Simulation summary

When the (114) surface of TiRu4Al3 (I4/mmm) is calculated with RPBE, the WF is 4.52 eV.

When the GeInPt2Sr (103) surface (P4/nmm, tetragonal) is calculated with r2SCAN, the WF is 3.73 eV.

When the Fe3Mo2Si (21-30) surface (P63/mmc, hexagonal) is calculated with r2SCAN, the WF is 4.11 eV.

We ran r2SCAN on the Nb3Ta8W2 (11-3) surface (P-1, triclinic) and found that its WF is 4.76 eV.

We ran r2SCAN on the (310) surface of AcIr2Zn4 (P42/mnm) and found that its WF is 3.69 eV.

When the (010) surface of Cu2GeSe2S (Imm2) is calculated with r2SCAN, the WF is 4.95 eV.

When the In2Tm13 (032) surface (P-1, triclinic) is calculated with r2SCAN, the WF is 3.41 eV.

We ran r2SCAN on the PbPt5Si (112) surface (P4/mmm, tetragonal) and found that its WF is 5.02 eV.

We ran r2SCAN on the B2IrV2 (031) surface (Pnnm, orthorhombic) and found that its WF is 4.89 eV.

We ran r2SCAN on the (10-10) surface of Cr2AlC MAX phase (P63/mmc) and found that its WF is 4.45 eV.

When the (211) surface of Nb3Al2N (P4132) is calculated with r2SCAN, the WF is 3.71 eV.

We ran r2SCAN on the CsMo3S3 (10-10) surface (P63/m, hexagonal) and found that its WF is 2.76 eV.

When the Fe3Ni (010) surface (Cmmm, orthorhombic) is calculated with r2SCAN, the WF is 4.71 eV.

When the HfN5Zr5 (010) surface (C2/m, monoclinic) is calculated with PBEsol, the WF is 2.69 eV.

When the GeZr2 (332) surface (I4/mcm, tetragonal) is calculated with r2SCAN, the WF is 3.95 eV.

When the Fe4Ni3 (-211) surface (P-1, triclinic) is calculated with r2SCAN, the WF is 4.90 eV.

We ran PBEsol on the Sc3Te (010) surface (Cmcm, orthorhombic) and found that its WF is 3.80 eV.

We ran r2SCAN on the C5Ti4W (310) surface (I4/m, tetragonal) and found that its WF is 3.93 eV.

We ran r2SCAN on the Ca3Pt4Y (100) surface (I4/mmm, tetragonal) and found that its WF is 3.06 eV.

When the (310) surface of Nb4Fe4Si7 (I4/mmm) is calculated with r2SCAN, the WF is 4.55 eV.

We ran r2SCAN on the Ag5CdMg4 (112) surface (P4/mmm, tetragonal) and found that its WF is 4.04 eV.

When the (001) surface of BiPd2Te3 (P21) is calculated with r2SCAN, the WF is 4.82 eV.

When the N4O2Zr9 (01-14) surface (P-3c1, trigonal) is calculated with PBEsol, the WF is 3.00 eV.

We ran r2SCAN on the (021) surface of epsilon-Cu3Sn (Pmmn) and found that its WF is 4.46 eV.

When the Ti3P-type GeTa3 (110) surface is calculated with PBEsol, the WF is 3.85 eV.

We ran r2SCAN on the (10-17) surface of Zr2BN (R-3m) and found that its WF is 3.69 eV.

We ran r2SCAN on the Ge2Hf2Zr (310) surface (P4/mbm, tetragonal) and found that its WF is 3.89 eV.

We ran RPBE on the B2Pd13 (-212) surface (P-1, triclinic) and found that its WF is 4.85 eV.

When the D03 triiron aluminide (311) surface is calculated with r2SCAN, the WF is 3.96 eV.

When the Au2Cd3 (01-11) surface (P-3m1, trigonal) is calculated with r2SCAN, the WF is 4.10 eV.

When the (100) surface of ZnMnFe4O8 (F-43m) is calculated with r2SCAN, the WF is 4.74 eV.

We ran r2SCAN on the (102) surface of Nb4CoSi (P4/mcc) (no spin) and found that its WF is 3.81 eV.